{"compound": "the reaction BCl* → B* + Cl* on W(110)", "method": "optB88-vdW//rev-vdW-DF2", "remark": "not checked against measurements", "reaction energy (each species adsorbed separately) [eV]": -0.51}
{"compound": "a-InGaZnO4", "system": "O atom (bonded to 3 Ga and 1 Zn; 3.86 Å from the defect) at interstitial H (charge -1; as a hydroxyl; nearest metals Ga at 2.3 Å, In at 2.4 Å, Ga at 2.4 Å, Ga at 2.6 Å and In at 3.0 Å)", "method": "LAK on r2SCAN geometries", "remark": "such values missed their lab check; a learned potential made the glass; metals trap two of the electrons, and in HSE06 such forms are almost never as stable as charge +1; includes a lasting rearrangement of the glass", "quadrupole coupling C_Q of ¹⁷O [MHz]": -2.96}
{"compound": "a-Al2O3 with a surface OH coverage of 7.2 per nm²", "system": "reaction C3H9OSi* + H2 → C3H10OSi + H* at a full inhibitor layer of (diethylamino)trimethylsilane (bound by SiMe3(NEt2) + H* → SiC3H9* + C4H11N; 2.7 per nm²), 1.11 nm² surface unit cell, gas-phase pressure of 10 Pa", "method": "transition-state theory on ωB97M-V//r2SCAN+rVV10", "remark": "r2SCAN+rVV10 missed its lab check on layers' densities and losses; one patch of a glass that a learned potential made; the slab has a lower form", "Arrhenius activation energy of the reaction from the adsorbed state (250 °C) [eV]": 1.74, "log10 of the rate constant of the reaction from the adsorbed state in s⁻¹ (250 °C)": -6.5, "log10 of the reverse rate constant in s⁻¹ (250 °C)": 6.7, "Arrhenius activation energy of desorption of the gaseous product (250 °C) [eV]": 1.26, "log10 of the rate constant of desorption of the gaseous product in s⁻¹ (250 °C)": 6.3, "log10 of the reaction probability per collision (250 °C)": -20.0}
{"compound": "process MnI(CO)3(g) + e⁻ → Mn(CO)3(g) + I⁺(g) + 2e⁻", "method": "ωB97M-V//ωB97X-D3(BJ)", "remark": "not checked against measurements; includes a large, rough spin-orbit shift; a ground state's spin is unsure", "thermochemical threshold energy at 0 K [eV]": 13.17}
{"compound": "4H-silicon carbide", "space_group": "P6_3mc", "system": "phosphorus replacing carbon (P_C), 4H structure, k site of the C sublattice, defect charge +1, 1e20 defects per cm³, phonon-carrier scattering excluded", "method": "HSE06 (partly with r2SCAN force constants) + T-matrix and Boltzmann transport", "remark": "the same calculation in r2SCAN missed its lab check on dopants that give free carriers", "mean phonon-defect scattering rate from the mass change alone (2 THz) [ns⁻¹]": 0.034, "mean phonon-defect scattering rate from the mass change alone (3 THz) [ns⁻¹]": 0.18, "mean phonon-defect scattering rate from the mass change alone (4 THz) [ns⁻¹]": 0.65, "mean phonon-defect scattering rate from the mass change alone (6 THz) [ns⁻¹]": 5.1, "mean phonon-defect scattering rate from the mass change alone (8 THz) [ns⁻¹]": 26, "mean phonon-defect scattering rate from the mass change alone (12 THz) [ns⁻¹]": 17}
{"compound": "a-HfO2 with a surface OH coverage of 6.7 per nm²", "system": "reaction Ru(tmm)(CO)3 → Ru(tmm)(CO)2* + CO (Ru(tmm)(CO)3 = tricarbonyl(trimethylenemethane)ruthenium) at a full inhibitor layer of acetylacetone (enol) (bound by Hacac + OH* → C5H7O2* + H2O; 3.3 per nm²), less one molecule per cell,, 1.19 nm² surface unit cell, gas-phase pressure of 10 Pa", "method": "transition-state theory on r2SCAN+rVV10", "remark": "not checked against measurements; from a constrained structure, not a true saddle; one patch of a glass that a learned potential made; with estimated vibrations", "log10 of the prefactor of the reaction from the adsorbed state in s⁻¹ (250 °C)": 13.2, "log10 of the rate constant of the reaction from the adsorbed state in s⁻¹ (250 °C)": -8.2}
{"compound": "aqueous reaction of H3PO4 with Si(NH2)2F–NHSiH3 (a molecular model of silicon nitride) to cleave the Si–N linkage", "system": "associative pathway, 2 additional explicit waters, etchant concentration 1 mol/L", "method": "ωB97M-V/SMD//B3LYP-D4", "remark": "this method missed its lab check; probably overstates the barrier, as another protonated group would leave first; ωB97M-V's Si-N barriers are far below those from measured etch rates", "Gibbs energy barrier at 25 °C (largest rise from the reactants or any minimum reached first) [kJ/mol]": 18.9, "log10 of the Eyring rate per bond in s⁻¹ (25 °C, 1 mol/L of etchant)": 9.5}
{"compound": "ScAl7N8", "space_group": "Cm", "system": "interstitial Ni, an ordered alloy", "method": "hybrid DFT (HSE06)", "remark": "a lower state may be missing; this method missed its lab check on levels", "zero phonon line (hole capture at charge 0) [eV]": 3.09, "relaxation energy (hole capture at charge 0) [eV]": 0.92, "mean phonon energy (hole capture at charge 0) [meV]": 62, "lower bound on the Huang Rhys factor (hole capture at charge 0)": 14.7, "classical barrier to nonradiative capture (hole capture at charge 0) [eV]": 1.29, "emission peak if radiative (hole capture at charge 0) [eV]": 2.17}
{"compound": "MeCHO adsorbed on amorphous Si3N4 with 4.3 NH2 and 4.3 NH per nm²", "system": "adsorbed without dissociation, 0.86/nm²", "method": "r2SCAN+rVV10", "remark": "not checked against measurements; one small patch, and a learned potential made the glass; the surface is metastable, as it has a lower form; at best metastable, as a reacted form is lower in r2SCAN+rVV10", "adsorption energy (negative if bound) [eV]": -0.77}
{"compound": "HCHO(ads) → HCO(ads) + H(ads) on CoSi2(110) with mixed Co/Si termination", "method": "harmonic transition-state theory on optB88-vdW//rev-vdW-DF2", "remark": "the same calculation in rev-vdW-DF2 missed its lab check on barriers", "log10 of the forward rate constant in s⁻¹ (200 °C)": 4.4, "log10 of the forward rate constant in s⁻¹ (300 °C)": 5.9, "log10 of the forward rate constant in s⁻¹ (400 °C)": 7.0, "log10 of the backward rate constant in s⁻¹ (300 °C, per site at unit coverages)": 10.9, "log10 of the reaction probability per collision from the gas (300 °C)": 0.0}
{"compound": "reaction Ru(CH2CHCH2)2(cod)* → Ru(CH2CHCH2)(CH2CHCH)(cod)* + H* on Ru(0001)", "system": "cod: 1,5-cyclooctadiene", "method": "rev-vdW-DF2", "remark": "it probably has a faster way to split", "C-H distance in the transition state (breaking bond) [Å]": 1.54, "magnitude of the transition state's imaginary frequency (rigid slab) [cm-1]": 817, "net Bader charge on the adsorbate in the transition state [e]": -0.19, "zero-point correction to the forward barrier [eV]": -0.13}
{"compound": "reaction cyclo[CH2CHCHCHCHCH]* → C6H6* + H* on Al-terminated Al3Ti(110)", "method": "harmonic transition-state theory on rev-vdW-DF2", "remark": "this method missed its lab check on barriers", "log10 of the forward rate constant in s⁻¹ (200 °C)": 7.6, "log10 of the forward rate constant in s⁻¹ (300 °C)": 8.7, "log10 of the forward rate constant in s⁻¹ (400 °C)": 9.5, "log10 of the backward rate constant in s⁻¹ (300 °C, per site at unit coverages)": 3.9}